First-principles data

* Cu(111) surface carrying 27.3 adsorbed fluorine atoms per nm², with no termination before adsorption, reaction HF(g) → F(surface) + 1/2 H2(g), 0.66 nm² cell: rev-vdW-DF2//r2SCAN+rVV10 (remark: r2SCAN+rVV10 missed its lab check; a rebuilt layer, which a real surface needn't reach; its electronic state is in doubt) mean energy of reaction for building up this coverage from zero 0.25 eV